DFT results

Task: estimate the HSE06 ΔSCF on r²SCAN geometries result for an In atom (neighbours O at 2.07, 2.12, 2.15, 2.22, 2.26 and 2.52 Å; nearest metal Zn at 3.12 Å) in amorphous In-Ga-Zn oxide (In:Ga:Zn = 1:1:2) (defect-free, quenched sample 8) (remark: not checked against measurements; a learned potential made the glass).
Answer: core-electron binding energy shift ΔCEBE of In 3d from the In mean in the defect-free film -0.05 eV

Task: estimate the PBEsol ΔSCF on HSE06 geometries result for an In atom (bonded to 4 O at 2.02 to 2.15 Å; 2.9 Å from the defect's centre; 2.5 Å into the amorphous InGa3Zn2O8 from the interface) at an O vacancy with added N (charge +4; spin moment 1 μB; at the interface) in a stack of a-HfO$_{2}$-coated a-InGa$_{3}$Zn$_{2}$O$_{8}$ (remark: atoms' shifts narrowly missed their lab check; one small model of the interface; the mean of any spin-split line; includes a wider rearrangement of the stack; atoms move off their sites).
Answer: In 3d binding energy shift relative to the average inside the defect-free amorphous InGa$_{3}$Zn$_{2}$O$_{8}$ 0.65 eV

Q: What does r²SCAN ΔSCF give for an In atom (with a share of the trapped electrons; neighbours O at 2.14, 2.20, 2.28, 2.34, 2.53 and 2.62 Å; nearest metal In at 2.69 Å; 2.66 Å from the defect) at interstitial H (charge -1; as a hydroxyl; nearest metals Ga at 2.4 Å, Ga at 2.6 Å, In at 2.7 Å, Ga at 2.9 Å and In at 2.9 Å) in In-Ga-O in the amorphous phase (In:Ga at. ratio 1:2) (remark: not checked against measurements; a learned potential made the glass; metals trap two of the electrons, and in HSE06 such forms are almost never as stable as charge +1; includes a lasting rearrangement of the glass; without the cell's charged background, about 0.2 eV higher per unit of positive charge)?
A: The core-electron binding energy shift ΔCEBE of In 3d from the In mean in the defect-free film is -0.21 eV.

Q: What does r²SCAN ΔSCF give for the metal atom (of those within 4 Å) whose 1s level changes most at an O vacancy (charge +2) in a-In–Ga–Zn–O with cation ratio In:Ga:Zn = 2:3:1 (remark: not checked against measurements; a learned potential made the glass; without the cell's charged background, about 0.2 eV higher per unit of positive charge; some sites include a lasting rearrangement of the glass)?
A: The mean shift in In 3d core-electron binding energy (ΔCEBE) across the 4 sites whose first coordination shell is 4 O, measured from the In average in the defect-free film is 0.57 eV, the mean shift in In 3d core-electron binding energy (ΔCEBE) across the 9 sites whose first coordination shell is 5 O, measured from the In average in the defect-free film is 0.47 eV, the Zn 2p binding energy minus its mean value in the defect-free film (averaged over 4 Zn sites) is 0.41 eV, the lowest Zn 2p binding energy shift among 4 Zn sites with respect to the Zn average in the defect-free film is 0.01 eV and the XPS binding-energy shift of Zn 2p from the zinc average in the defect-free film (highest value among 4 sites where the probed atom is Zn) is 0.90 eV.

Task: estimate the LAK ΔSCF on r²SCAN geometries result for an In atom (neighbours O at 2.03, 2.14, 2.17, 2.21 and 2.61 Å; H at 1.85 Å; nearest metal In at 3.20 Å; 1.85 Å from the defect) at an O vacancy holding two H (charge 0; as two H on metals; the missing O was bonded to 3 Ga; nearest metals Ga at 1.6 Å, Ga at 2.1 Å, Ga at 2.4 Å, In at 3.3 Å and Ga at 3.4 Å) in In-Ga-O in the amorphous phase (In:Ga at. ratio 1:1) (remark: not checked against measurements; a learned potential made the glass; includes a lasting rearrangement of the glass).
Answer: core-electron binding energy shift ΔCEBE of In 3d from the In mean in the defect-free film -0.34 eV

Q: What does r²SCAN ΔSCF on HSE06 geometries give for an In atom (bonded to 1 H at 2.11 Å and 3 As at 2.56 to 2.58 Å; bonded to the added H; 8.0 Å into the In0.5Ga0.5As from the interface) at interstitial H (charge +1; 9.0 Å into the In0.5Ga0.5As from the interface) in a stack of Al$_{2}$O$_{3}$/As-terminated In$_{0.5}$Ga$_{0.5}$As(001) (remark: atoms' shifts narrowly missed their lab check; one small model of the interface; the alloy is an ordered stand-in)?
A: The In 3d core-level shift relative to the mean binding energy inside defect-free In$_{0.5}$Ga$_{0.5}$As is 0.72 eV.

Q: What does HSE06 ΔSCF on r²SCAN geometries give for the nearest metal to an H on metal at an O vacancy holding one H (charge -1; with two electrons trapped on metals) in amorphous In2O3 (remark: not checked against measurements; a learned potential made the glass; without the cell's charged background, about 0.2 eV higher per unit of positive charge; most sites may ionize in a larger cell; some sites aren't minima in HSE06; some sites include a lasting rearrangement of the glass; most sites are probably less stable than at charge +1)?
A: The In 3d binding energy minus its mean value in the defect-free film (averaged over 9 In sites) is -0.10 eV, the lowest In 3d binding energy shift among 9 In sites with respect to the In average in the defect-free film is -0.44 eV, the XPS binding-energy shift of In 3d from the indium average in the defect-free film (highest value among 9 sites where the probed atom is In) is 0.21 eV, the average In 3d BE shift for the 4 sites with 4 O and 1 H nearest neighbors (vs. the In mean in the defect-free film) is 0.02 eV and the average In 3d BE shift for the 4 sites with 5 O and 1 H nearest neighbors (vs. the In mean in the defect-free film) is -0.22 eV.

Task: estimate the r²SCAN ΔSCF result for an In atom (neighbours O at 2.03, 2.07, 2.08 and 2.13 Å; nearest metal In at 3.08 Å; 2.61 Å from the defect) at an O vacancy (charge +2; the missing O was bonded to 1 In and 3 Zn; nearest metals Zn at 1.9 Å, Zn at 2.4 Å, Zn at 2.4 Å, In at 2.6 Å and Zn at 3.1 Å) in amorphous In-Ga-Zn oxide (In:Ga:Zn = 2:1:2) (remark: not checked against measurements; a learned potential made the glass; without the cell's charged background, about 0.2 eV higher per unit of positive charge).
Answer: core-electron binding energy shift ΔCEBE of In 3d from the In mean in the defect-free film 1.03 eV

Q: What does HSE06 ΔSCF on r²SCAN geometries give for an In atom (with a share of the trapped electrons; neighbours O at 2.05, 2.25 and 2.35 Å; H at 2.23 Å; nearest metal In at 2.91 Å; 1.71 Å from the defect) at an O vacancy with one H 2.6 Å away (charge -1; as H on metal; the missing O was bonded to 3 In and 1 Ga; the metals nearest to the vacant site are In at 1.7 Å, Ga at 2.2 Å, In at 2.2 Å, Ga at 2.5 Å and Ga at 3.5 Å) in In-Ga-O in the amorphous phase (In:Ga at. ratio 2:1) (remark: not checked against measurements; a learned potential made the glass; metals trap two of the electrons, and in HSE06 such forms are almost never as stable as charge +1; without the cell's charged background, about 0.2 eV higher per unit of positive charge)?
A: The core-electron binding energy shift ΔCEBE of In 3d from the In mean in the defect-free film is -0.12 eV.

Q: What does LAK ΔSCF on r²SCAN geometries give for an In atom (neighbours O at 2.07, 2.17, 2.27, 2.32 and 2.46 Å; H at 1.75 Å; nearest metal Ga at 2.98 Å; 1.75 Å from the defect) at interstitial H (charge -1; as H on metal; nearest metals In at 1.7 Å, Ga at 2.6 Å, In at 2.7 Å, Ga at 2.8 Å and Zn at 2.8 Å) in a-In–Ga–Zn–O with cation ratio In:Ga:Zn = 1:4:1 (remark: not checked against measurements; a learned potential made the glass; usually not the lowest form at this charge; without the cell's charged background, about 0.2 eV higher per unit of positive charge)?
A: The core-electron binding energy shift ΔCEBE of In 3d from the In mean in the defect-free film is -0.44 eV.

Task: estimate the r²SCAN ΔSCF result for an In atom (neighbours O at 2.10, 2.20, 2.20, 2.20 and 2.39 Å; H at 1.89 Å; nearest metal In at 3.04 Å; 1.89 Å from the defect) at an O vacancy holding one H (charge +1; as H on metal; the missing O was bonded to 3 In and 1 Ga; nearest metals In at 2.1 Å, In at 2.1 Å, Ga at 2.4 Å, In at 2.6 Å and In at 3.6 Å) in In-Ga-O in the amorphous phase (In:Ga at. ratio 3:1) (remark: not checked against measurements; a learned potential made the glass; without the cell's charged background, about 0.2 eV higher per unit of positive charge).
Answer: core-electron binding energy shift ΔCEBE of In 3d from the In mean in the defect-free film 0.33 eV

Q: What does LAK ΔSCF on r²SCAN geometries give for an In atom (with a share of the trapped electrons; neighbours O at 2.14, 2.22, 2.27, 2.42 and 2.45 Å; nearest metal Zn at 3.02 Å; 3.4 Å from the defect) at an O vacancy holding one H (charge -1; as H on metal; the missing O was bonded to 2 In, 1 Ga and 1 Zn; nearest metals Zn at 1.9 Å, In at 2.3 Å, In at 2.3 Å, Ga at 2.5 Å and In at 3.4 Å) in a-In–Ga–Zn–O with cation ratio In:Ga:Zn = 1:2:1 (remark: not checked against measurements; a learned potential made the glass; it may ionize in a larger cell; metals trap two of the electrons, and in HSE06 such forms are almost never as stable as charge +1; without the cell's charged background, about 0.2 eV higher per unit of positive charge)?
A: The core-electron binding energy shift ΔCEBE of In 3d from the In mean in the defect-free film is -0.86 eV.